rock-salt ZrC in Fm-3m, (001) surface, 9.3 Å film by r²SCAN -> density of states within about 0.2 eV of the Fermi level 0.141 states/eV per atom
orthorhombic WMoN2(110) surface in Pmm2, No. 25, t_film = 7.0 Å by r²SCAN -> density of states within about 0.2 eV of the Fermi level 0.545 states/eV per atom